- trigonal HgGaSCl (P3m1): r²SCAN+rVV10 shifted to the HSE06 gap calculated E_onset − E_g 0.89 eV, direct absorption edge (α = 10 μm⁻¹) 2.63 eV, linear absorption coefficient (direct transitions, 589 nm) 0.00 per μm, ideal solar conversion efficiency of a 0.5 micron thick PV cell without phonon-assisted absorption 9.0 %
- Tl2PdI2Br4 (C2/m): r²SCAN+rVV10 calculated smallest direct gap including spin–orbit coupling (SOC) 0.63 eV
- tetragonal Fe₄Si (I4/m): r²SCAN volume scaling exponent of the magnetic moment 0.68, bulk modulus of elasticity 177 GPa
- rhombohedral K₃InU₃S₈ (R3̄m): r²SCAN+rVV10 saturation magnetization 0.22 T, electron spin polarisation at ε_F 79 %
- LaRh2Sn (R-3m): r²SCAN principal component of the electric field gradient at the tin site 17.3 ×10²¹ V/m², (V_xx − V_yy)/V_zz at the Sn site 0.00
- AgCuPuS3 (P-1): r²SCAN principal component of the electric field gradient at the silver site -5.33 ×10²¹ V/m², (V_xx − V_yy)/V_zz at the Ag site 0.62, principal component of the electric field gradient at the copper site 1.69 ×10²¹ V/m², (V_xx − V_yy)/V_zz at the Cu site 0.44, magnitude of C_Q(Cu) 8.98 MHz, max. NQR freq. (Cu) 4.63 MHz
- orthorhombic YAg (Pnma): r²SCAN volume-normalized absorption cross section of a small nanosphere in water (400–700 nm) 26 μm²/μm³, volume-normalized absorption cross section of a small nanosphere in water (700–1350 nm) 7.1 μm²/μm³
- tetragonal BaTa₅O₈ (P4/m): r²SCAN ρλ along the worst axis 47.1 ×10⁻¹⁶ Ω m²
- hexagonal LaFeNi₄ (P6̄m2): r²SCAN net magnetic moment μ 0.71 Bohr magnetons per atom
- YTiSi3 (P63/mmc): r²SCAN volume 18.1 A^3/atom
- trigonal SrAu₂Ga₂Sn (P3̄m1): r²SCAN per-atom electron population of the occupied Sn(5s) states 1.5, barycentre of the filled part of the Sn 5s band referenced to the Fermi energy -6.85 eV, per-atom electron population of the occupied Sn(5p) states 2.6, barycentre of the filled part of the Sn 5p band referenced to the Fermi energy -3.60 eV
- orthorhombic Tl₂Fe₃S₄ (Ibam): r²SCAN principal component of the electric field gradient at the thallium site -1.47 ×10²¹ V/m², (V_xx − V_yy)/V_zz at the Tl site 0.97, principal component of the electric field gradient at the sulfur site -2.46 ×10²¹ V/m², (V_xx − V_yy)/V_zz at the S site 0.43, magnitude of C_Q(S) 4.12 MHz, max. NQR freq. (S) 2.12 MHz
- trigonal Ba₃MnTi₂O₈ (P3̄m1): r²SCAN+U effective mass of electrons 1.70 m_0
- orthorhombic Mg₃Pt₂Zn (Cmmm): r²SCAN principal component of the electric field gradient at the zinc site 2.07 ×10²¹ V/m², (V_xx − V_yy)/V_zz at the Zn site 0.17, magnitude of C_Q(Zn) 6.11 MHz, max. NQR freq. (Zn) 1.82 MHz
- rhombohedral HfZr₃Mo₈ (R3m): r²SCAN interband contribution to ε_2 at 3 eV 22, interband contribution to ε_2 at 5 eV 13
- orthorhombic La₃InTe₆ (Cmc2₁): r²SCAN+rVV10 per-atom electron population of the occupied Te(5s) states 1.7, occupied Te 5s band center relative to the valence band maximum -10.28 eV, per-atom electron population of the occupied Te(5p) states 4.5, occupied Te 5p band center relative to the valence band maximum -1.83 eV
- monoclinic Zn₂TcBr₈ (C2/m): r²SCAN+rVV10 energy offset ΔE to the next same-spin valence band 0.01 eV
- tetragonal ZrPdAu (I4mm): r²SCAN ρλ along the worst axis 17.2 ×10⁻¹⁶ Ω m²
- monoclinic PtRhO₄ (P2/m): r²SCAN calculated band gap E_g 0.00 eV
- cubic CuS (copper(II) sulfide) (F4̄3m): r²SCAN calculated band gap E_g 0.00 eV
- monoclinic C₁₀H₁₆O₂ (Cc): r²SCAN+rVV10 K_0 14 GPa
- rhombohedral GaZr₄Se₈ (R3̄m): r²SCAN+rVV10 formation energy per atom -1.41 eV/atom
- monoclinic Mg₁₆MnAl₁₂ (Cm): r²SCAN per-atom electron population of the occupied Mn(3d) states 5.6, barycentre of the filled part of the Mn 3d band referenced to the Fermi energy -3.21 eV, per-atom electron population of the occupied Al(3p) states 3.0, barycentre of the filled part of the Al 3p band referenced to the Fermi energy -3.24 eV
- CrB-type manganese monoboride: r²SCAN interband contribution to ε_2 at 0.5 eV 51, interband contribution to ε_2 at 0.75 eV 38, interband contribution to ε_2 at 1 eV 33, interband contribution to ε_2 at 1.25 eV 30, interband contribution to ε_2 at 1.5 eV 26, interband contribution to ε_2 at 2 eV 21
- Cs2ZrBr2F4 (I4/mmm): HSE06 calculated direct band gap 5.76 eV, calculated E_g^SOC 5.63 eV, calculated smallest direct gap including spin–orbit coupling (SOC) 5.64 eV
- monoclinic ZrS₂ (zirconium disulfide) (P2₁/m): r²SCAN average QTAIM charge of Zr 2.18 e, average QTAIM charge of S -1.09 e
- monoclinic CaSnSiS₄ (P2₁/m): r²SCAN+rVV10 principal component of the electric field gradient at the calcium site -2.31 ×10²¹ V/m², (V_xx − V_yy)/V_zz at the Ca site 0.74, magnitude of C_Q(Ca) 2.28 MHz, max. NQR freq. (Ca) 0.459 MHz, principal component of the electric field gradient at the tin site -9.95 ×10²¹ V/m², (V_xx − V_yy)/V_zz at the Sn site 0.75
- cubic Ba₂ZrSnO₆ (Fm3̄m): r²SCAN n-type DOS effective mass 0.96 m_0, effective density of states in the conduction band at 300 K 2.4e+19 per cm³, energy offset of the second conduction band from the first 0.48 eV, hole effective mass m_h* 2.0 m_0, effective hole mass for density of states calculations 6.7 m_0, effective DOS N_v (T = 300 K) 4.4e+20 per cm³
- tetragonal Cs₂UTe₄ (I4/mmm): r²SCAN+rVV10 formation energy per atom -0.97 eV/atom
- trigonal Sr₃Ta₂VO₉ (P3̄m1): r²SCAN+U average QTAIM charge of Sr 1.64 e, average QTAIM charge of Ta 2.92 e, average QTAIM charge of V 1.69 e, average QTAIM charge of O -1.38 e
- monoclinic C₁₂H₂₄N₂O₂ (P2₁/c): r²SCAN+rVV10 shifted to the HSE06 gap refractive index in the long-wavelength limit 1.61, electronic contribution to the dielectric constant 2.59, n at 589 nm 1.62, Δn (long-wavelength limit) 0.021, birefringence (λ = 589 nm) 0.023, reciprocal dispersive power 69
- monoclinic Ba₇B₄S₁₃ (C2/c): r²SCAN+rVV10 shifted to the HSE06 gap direct absorption edge (α = 1 μm⁻¹) 3.57 eV, calculated E_onset − E_g 0.18 eV, direct absorption edge (α = 10 μm⁻¹) 4.12 eV, linear absorption coefficient (direct transitions, 589 nm) 0.00 per μm, ideal solar conversion efficiency of a 0.5 micron thick PV cell without phonon-assisted absorption 1.2 %